Calculated properties

## CaPbSe2 (P4/mmm)
DFT (PBE) results
remark: doubtful
static k value: 47.0

## Li2TaNbO6 (R3, #146), -2% biaxial strain in the (0001) plane
DFT (PBEsol) results
hole effective mass mh* harmonically averaged over directions: 1.757 m₀

## Sc4YN5 (I4/mmm, #139)
HSE06+D3(BJ)-ATM results
calculated Eg (direct): 1.051 eV

## GeO, 2D sheet
hybrid DFT (HSE06) results
electron affinity χ: 2.98 eV

## AgCuAs2S2 (Pmn21, #31), -1% biaxial strain in the (010) plane
TPSS results
DOS within ~0.4 eV of EF: 0.082 states/eV per atom

## Fe2CoPd (Cmcm, #63)
DFT-LDA results
remark: doubtful: it includes the strain energy of another functional's geometry
enthalpy of formation: 0.10 eV per atom

## L10 NiCu, -1.6% biaxial strain in the (001) plane
EAM (force field) results
min. optical phonon freq. at Γ (imag. as negative): 178.8 cm⁻¹

## Ti2SeTe3, sheet, on the lattice of Mo2SeTe3
DFT (PBE) results
DOS within ~0.2 eV of EF: 0.692 states/eV per atom